Simulation summary

Compound	Method	Remark	Net moment [μB/atom]
cubic perovskite TlMnCl3	r2SCAN+D4	in its own antiferromagnetic order	0.00